Calculated properties

TaRuAgNi [No. 47] by SCAN => density of states within about 0.2 eV of the Fermi level 0.204 states/eV per atom, mean Fermi velocity 3.890 10⁵ m/s